YAg2BiSe4 (space group R-3m), temperature: 200 by Boltzmann equation in PET-MAD, on a structure that the potential relaxed and DFT didn't => mean phonon thermal conductivity κph at 200 K from the Peierls-Boltzmann equation with a learned interatomic potential 0.82 W/(m K), maximum directional lattice thermal conductivity κ_lat at T = 200 K (BTE with MLIP force constants) 0.95 W/(m K), κL along the lowest-κ direction at 200 K (MLIP, BTE) 0.55 W/(m K), κL anisotropy (max/min) at 200 K from the phonon BTE with an ML potential 1.75, MLIP-BTE average κ_lat at 200 K with no isotope scattering 0.82 W/(m K), average phonon broadening relative to mode frequency at 200 K from the BTE with a machine-learning force field 7.4 %